Computed values

formula  system  functional  remark  result
Al(C2H5)3Cl adsorbed on Al-terminated RuAl(100)  -  rev-vdW-DF2  a pose with a barely broken bond is lower; some starts fell apart, so it may be short-lived  shortest C-Al distance (adsorbate C, surface Al) 2.53 Å; shortest Cl-Al distance (adsorbate Cl, surface Al) 2.38 Å; length of the longest Al-C bond within the adsorbed species 2.03 Å; max. C-C bond length (adsorbate) 1.54 Å; aluminum–chlorine bond length in the adsorbate 2.39 Å
CH3CH2C adspecies on the Al termination of CuAl2(001) (theta phase)  -  rev-vdW-DF2  -  shortest C-Al distance (adsorbate C, surface Al) 2.00 Å; carbon–carbon bond length in the adsorbate 1.53 Å; length of the longest C-H bond within the adsorbed species 1.11 Å
ring-C6 adsorbed on Al-terminated Al3Ti(110)  ring-C6: a ring of bare carbon atoms  rev-vdW-DF2  the surface itself rearranges  shortest C-Al distance (adsorbate C, surface Al) 1.94 Å; shortest C-Ti distance (adsorbate C, surface Ti) 2.22 Å; max. C-C bond length (adsorbate) 1.43 Å
CH2CHC adsorbed on Al-terminated Al3Ta(110)  -  rev-vdW-DF2  -  shortest C-Al distance (adsorbate C, surface Al) 1.95 Å; shortest C-Ta distance (adsorbate C, surface Ta) 2.42 Å; max. C-C bond length (adsorbate) 1.50 Å; length of the longest C-H bond within the adsorbed species 1.11 Å